Simulation summary

Formula; Case; Functional; Remark; Result
reaction NiCp(NO)* → Ni(cyclo[CCHCHCHCH])(NO)* + H* on Ni-terminated δ-Ni2Si(100) (axes b < a < c) precovered with 2.9 N(CH3)2 per nm²; slab area 1.05 × 10⁻¹⁴ cm² per cell; rev-vdW-DF2; "this method missed its lab check on clean surfaces' barriers; the layer rearranges into a higher form than its reference, and a lower one may exist; an adsorbate's ring lies on the surface, and has nearly left its metal; the surface itself rearranges"; activation energy (Ea) relative to the adsorbed reactant state 1.11 eV
AlH(CH3)2* dissociation to Al(CH3)2* and H* on the Al/Co-terminated CoAl(110) surface at a preadsorbed CH3 coverage of 6.6 nm⁻²; slab area 0.91 × 10⁻¹⁴ cm² per cell; optB88-vdW//rev-vdW-DF2; "the same calculation in rev-vdW-DF2 missed its lab check on clean surfaces' barriers; the layer rearranges into a higher form than its reference, and a lower one may exist"; activation energy (Ea) relative to the adsorbed reactant state 0.12 eV
decomposition of AlI3* to AlI2* + I* over aluminum-terminated Al3Ti(110) with preadsorbed fluorine (15.0 atoms/nm²); slab area 1.4 × 10⁻¹⁴ cm² per cell; rev-vdW-DF2; "this method missed its lab check on clean surfaces' barriers; the surface itself rearranges; it may split as it lands; the layer has a lower arrangement that the search missed; the layer rearranges into a higher form than its reference, and a lower one may exist; may include a further rebuilding of the surface; only an estimate, as no saddle converged"; activation energy (Ea) relative to the adsorbed reactant state 1.30 eV
dissociation of adsorbed cyclo[CH(SiCl3)CHCHCHCH] into adsorbed cyclo[CH(SiCl2)CHCHCHCH] and adsorbed Cl on the Mo/Si-terminated tetragonal MoSi2(110) slab; -; RPBE//rev-vdW-DF2; "the barrier may be far too high, as the path may not begin at the reactant's lowest pose; DFT didn't follow the whole path; the saddle is mainly another motion than the bond's breaking"; "activation energy (Ea) relative to the adsorbed reactant state 1.09 eV; transition-state level on the energy profile, with the gas-phase reactant as zero 0.79 eV"